First-principles data

rhombohedral TiWC2 (space group R-3m) was studied in DFT-r2SCAN, where its net moment equals 0.00 μB per atom.

P8S3 (space group R3) was studied in r2SCAN+rVV10, where its net moment equals 0.00 μB per atom.

Within DFT-r2SCAN, orthorhombic Li2La3O6 (space group Fmmm) (remark: the magnetic order is undecided) is found to have a net moment of 0.00 μB per atom.

hexagonal Os6B7H (space group P6_3/mmc) was studied in DFT-r2SCAN, where its net moment equals 0.00 μB per atom.

Within r2SCAN+rVV10, KLi2TaS4 (space group I-42m) is found to have a net moment of 0.00 μB per atom.

Within DFT-PBEsol, orthorhombic Ba3RhN3 (space group Cmcm) is found to have a net moment of 0.00 μB per atom.

Within r2SCAN+D4, rhombohedral ThNF (thorium nitride fluoride) (space group R-3m) is found to have a net moment of 0.00 μB per atom.

Within DFT-r2SCAN, monoclinic Rb2MgTiO4 (space group Cc) is found to have a net moment of 0.00 μB per atom.

hexagonal Ca2HgN (space group P6_3/mmc) was studied in r2SCAN+rVV10, where its net moment equals 0.00 μB per atom.

Within DFT-r2SCAN, tetragonal GaHf2NbO8 (space group I-4) is found to have a net moment of 0.00 μB per atom.

Within r2SCAN+rVV10, hexagonal LiSrAs (space group P6_3/mmc) is found to have a net moment of 0.00 μB per atom.

trigonal Na24BeTe7F12 (space group P3m1) was studied in DFT-r2SCAN, where its net moment equals 0.00 μB per atom.

hexagonal LiCdBS3 (space group P-6) was studied in DFT-r2SCAN, where its net moment equals 0.00 μB per atom.

tetragonal Na3Sn2Bi (space group P4/mmm) was studied in r2SCAN+rVV10, where its net moment equals 0.00 μB per atom.

tetragonal Li2CN2 (lithium cyanamide) (space group I4/mmm) was studied in HSE06+D3, where its net moment equals 0.00 μB per atom.

Within DFT-r2SCAN, cubic Sc3Tc (space group Fm-3m) is found to have a net moment of 0.00 μB per atom.

hexagonal lanthanum chloride was studied in DFT-r2SCAN, where its net moment equals 0.00 μB per atom.

Within DFT-r2SCAN, Sr3W2O9 (space group C2/c) is found to have a net moment of 0.00 μB per atom.

Within DFT-r2SCAN, Li9B3Sb2 (space group C2/m) is found to have a net moment of 0.00 μB per atom.

Within DFT-r2SCAN, tetragonal ThSiS (space group I4/mmm) is found to have a net moment of 0.00 μB per atom.

cubic RbBaIrH6 (space group F-43m) was studied in DFT-r2SCAN, where its net moment equals 0.00 μB per atom.

Within DFT-r2SCAN, monoclinic SnTa2O6 (space group C2/c) is found to have a net moment of 0.00 μB per atom.

Within DFT-r2SCAN, orthorhombic HfAl5 (space group Cmmm) is found to have a net moment of 0.00 μB per atom.

Within DFT-PBEsol, tetragonal LuPd2CdSb2 (space group P-4m2) is found to have a net moment of 0.00 μB per atom.

Within DFT-r2SCAN, tetragonal Ba3YbB8S16 (space group P422) is found to have a net moment of 0.00 μB per atom.

orthorhombic RaTeI (space group Pnma) was studied in r2SCAN+rVV10, where its net moment equals 0.00 μB per atom.

Within r2SCAN+rVV10, orthorhombic Tl2SnI4 (space group Pbam) is found to have a net moment of 0.00 μB per atom.

rhombohedral BiClF2 (space group R3m) was studied in vdW-DF-cx, where its net moment equals 0.00 μB per atom.

AuTl2Br (space group I4/mcm) was studied in r2SCAN+rVV10, where its net moment equals 0.00 μB per atom.

Within r2SCAN+rVV10, tetragonal Tl4SnS3 (space group I4/mcm) is found to have a net moment of 0.00 μB per atom.

hexagonal Lu2Y3In3 (space group P6_3/mcm) was studied in DFT-r2SCAN, where its net moment equals 0.11 μB per atom.

triclinic HgAlF4 (space group P-1) was studied in r2SCAN+D4, where its net moment equals 0.00 μB per atom.